Crystal & Space group & Method & Size of the Zn NMR quadrupolar coupling CQ [MHz] & Maximum zinc nuclear quadrupole resonance (NQR) frequency [MHz] & O-site Vzz [×10²¹ V/m²] & Asymmetry parameter η of the O EFG tensor & Size of the O NMR quadrupolar coupling CQ [MHz] & Maximum oxygen nuclear quadrupole resonance (NQR) frequency [MHz] \\
\hline
orthorhombic BaZnOTe & Cmcm, #63 & r²SCAN+rVV10 & 5.69 & 1.59 & 7.06 & 0.12 & 4.37 & 1.31 \\